| Formula | Space group | Method | Single-crystal elastic constant C11 [GPa] | Single-crystal elastic constant C12 [GPa] | Single-crystal elastic constant C13 [GPa] | Single-crystal elastic constant C33 [GPa] | Single-crystal elastic constant C44 [GPa] | Single-crystal elastic constant C66 [GPa] |
|---|---|---|---|---|---|---|---|---|
| Pd6GaAs | P4/mmm | r2SCAN | 214 | 154 | 155 | 210 | 64.4 | 63.9 |